1. an O vacancy with added N near the interface of amorphous SiO2 on amorphous InGaZnO4 (model 2), 1.7 Å into the amorphous SiO2 from interface 1: r²SCAN (remark: one site in one model; shallow levels aren't counted) stable defect charge at E_F − E_V = 0, with E_V that of a-InGaZnO4 2 e, equilibrium defect charge in the n-type limit, E_F = E_C of amorphous InGaZnO4 0.00 e